{"formula": "As substituting for Si at the (113) twin boundary in C54 TiSi2", "case": "one solute atom per 0.72 nm², with a the shortest axis and c the longest", "xc": "PBEsol", "remark": "not checked against measurements", "segregation energy from a substitutional site in bulk TiSi2 (negative if bound) (most stable site) [eV]": -0.15}